Compound  System  Method  Remark  Result
reaction Ru(C2H5)Cp(CO)2* → Ru(C2H5)(CO)2* + (Cp)* on Ru(10-15) precovered with 8.9 CO per nm²  A = 1.69 nm²  rev-vdW-DF2  this method missed its lab check on clean surfaces' barriers; the barrier may be far too high, as the path may not begin at the reactant's lowest pose; any barrier to entering the layer is left out; DFT didn't follow the whole path  transition-state energy referenced to the vapor-phase reactant -1.24 eV
surface reaction N$_{2}$H$_{4}$(ads) → 2 NH$_{2}$(ads) on Mo(110) with 2.3 preadsorbed acetylacetonate ligands per nm²  1.75 nm² cell, acac: acetylacetonate  optB88-vdW//rev-vdW-DF2  the same calculation in rev-vdW-DF2 missed its lab check on clean surfaces' barriers; the layer has a lower arrangement that the search missed; any barrier to entering the layer is left out  transition-state energy referenced to the vapor-phase reactant -1.43 eV
the reaction SiHCl3* → SiHCl2* + Cl* on Si-terminated tetragonal MoSi2(112) precovered with 6.5 Br per nm²  1.24 nm² cell  rev-vdW-DF2  this method missed its lab check on clean surfaces' barriers; the layer has a lower arrangement that the search missed; the barrier may be too high, as the path starts above the reactants' lowest state; the surface itself rearranges; counts from the reactant's rearranged layer; the top may be too high, as its layer is in a higher form than the reactant's  transition-state energy referenced to the vapor-phase reactant 1.86 eV
reaction NiCp(NO)* → Ni(NO)* + (Cp)* on Si-terminated NiSi2(111) precovered with 5.2 CH3 per nm²  A = 1.15 nm²  RPBE//rev-vdW-DF2  -  transition-state energy referenced to the vapor-phase reactant 2.04 eV; E$_{TS}$(covered) − E$_{TS}$(clean), both relative to the gas phase 2.06 eV
reaction Ni(dmap)2* → Ni(CH3N(CH3)CH2C(CH3)O)(dmap)* + H* on Al/Ni-terminated NiAl(110) precovered with 2.4 CH3 per nm²  1.64 nm² cell, dmap: 1-dimethylamino-2-propoxide  optB88-vdW//rev-vdW-DF2  the same calculation in rev-vdW-DF2 missed its lab check on clean surfaces' barriers; any barrier to entering the layer is left out  transition-state energy referenced to the vapor-phase reactant -0.72 eV
HCOOH* → HCOO* + H* on Rh(111) with 1.3 hfac ligands per nm² preadsorbed  1.57 nm² cell, hfac: hexafluoroacetylacetonate  rev-vdW-DF2  this method missed its lab check on clean surfaces' barriers; any barrier to entering the layer is left out  transition-state energy referenced to the vapor-phase reactant -0.42 eV
CH$_{3}$OH* → CH$_{3}$O* + H* on Ir(211) with 1.6 hfac ligands per nm² preadsorbed  1.82 nm² cell, hfac: hexafluoroacetylacetonate  optB88-vdW//rev-vdW-DF2  the same calculation in rev-vdW-DF2 missed its lab check on clean surfaces' barriers; any barrier to entering the layer is left out  transition-state energy referenced to the vapor-phase reactant -0.63 eV
I loss from AlI$_{3}$* to give AlI$_{2}$* and I* on the Al-terminated (001) facet of θ-CuAl$_{2}$ already covered by 8.2 Cl adatoms per nm²  A = 1.46 nm²  rev-vdW-DF2  this method missed its lab check on clean surfaces' barriers; the surface itself rearranges; the layer rearranges into a higher form than its reference, and a lower one may exist; any barrier to entering the layer is left out  transition-state energy referenced to the vapor-phase reactant -0.11 eV